Simulation summary

[rev-vdW-DF2] (001) facet of monoclinic HfO2 hydroxylated to 7.6 bridging OH sites per nm², band of the antisymmetric Hf-O stretch of O bonded to three Hf (mixed with the bend of OH bonded to two Hf; the highest in wavenumber of 3 such; one mode per cell) at the reacting site after the step O-H* + O-HfCl3* → (O)2HfCl2* + HCl (earlier: HfCl4 binds at O-H and loses Cl as HCl; one surface proton had also moved), cell area 1.1 nm² (remark: the product may have lower forms): average length of the stretching bonds = 1.994 angstrom
[PBEsol] α-cristobalite SiO2(101) surface with 4.9 single silanol groups per nm², band of the Si-O stretch of O bonded to Hf and Si (mixed with the Hf-O stretch of O bonded to Hf and Si; one mode per cell) at the reacting site before the step O-HfCl3* + H2O2 → O-HfCl2(OOH)* + HCl (earlier: HfCl4 binds at O-H and loses Cl as HCl), cell area 1.6 nm²: average length of the stretching bonds = 1.629 angstrom